{"compound": "rhombohedral TaNb2WC4", "space_group": "R3m", "system": "(11-20) surface plane, 7.8 Å thick film", "method": "hybrid DFT (HSE06)", "calculated band gap [eV]": 0.00}